r2SCAN meta-GGA predicts that intermetallic BaPtTl [P4/nmm] has a density of 10.21 g/cm3, an E_coh of 3.84 eV per atom and a DOS at EF of 0.446 per eV per atom.